crystal  system  method  remark  result
NH2 on fluorinated α-Al2O3(1-102) with a terminal F coverage of 8.2 nm⁻² and a bridging F coverage of 8.2 nm⁻²  non-dissociative adsorption, θ = 0.82 nm⁻²  r2SCAN+rVV10  the surface is metastable, as it has a lower form; a bond of the surface opens  shortest bond from adsorbate N to surface Al 1.94 Å; largest change in N-H bond length on adsorption -0.007 Å
adsorbed CH3CH2CH2N(CH3)CH3 on θ-CuAl2(101) with mixed Al/Cu termination  -  rev-vdW-DF2  -  shortest bond from adsorbate N to surface Al 2.16 Å; longest C-C bond length within the adsorbate 1.53 Å; longest C-N bond length within the adsorbate 1.50 Å